Computed values

compound, space group, functional, result
TlPb2LaBr8, P2/m, r2SCAN+rVV10, CBM effective mass 0.90 m_e
Sr2Pt3InGe4, "P-4m2, tetragonal", r2SCAN, optical reflectivity R at 450 nm 47 %; optical reflectivity R at 550 nm 49 %; optical reflectivity R at 633 nm 48 %; optical reflectivity R at 650 nm 50 %
Pd15CuBi4, "P4/mmm, tetragonal", r2SCAN, mean Bader atomic volume of palladium 16.4 Å3; mean Bader atomic volume of copper 11.8 Å3; mean Bader atomic volume of bismuth 18.6 Å3
Pd5PtCu6, "C2/m, monoclinic", r2SCAN, Pd 4d electron count per atom (filled states) 9.4; DOS-weighted average of E − EF over occupied Pd 4d states -2.87 eV; Pt 5d electron count per atom (filled states) 9.1; DOS-weighted average of E − EF over occupied Pt 5d states -3.19 eV; Cu 3d electron count per atom (filled states) 9.8; DOS-weighted average of E − EF over occupied Cu 3d states -2.26 eV
CaYCo4Ge4, P4/mmm, r2SCAN, density of electronic states at εF 0.39 per eV per atom
MgRh4Ga3, Pmmm, r2SCAN, ΔEf -0.8 eV/atom
C6H7ClINO4, "P-1, triclinic", r2SCAN + SOC, magnitude of the valence-band spin splitting 0.00 meV; VB spin-splitting coefficient α 0.00 eV Å; spin-splitting energy ΔE (CB) 0.00 meV; CB spin-splitting coefficient α 0.00 eV Å
C19H31ClN2O, "P1, triclinic", r2SCAN+rVV10, energy above the ground-state hull 109 meV per atom; atomization energy per atom 4.50 eV/atom; ρ 1.25 g/cm3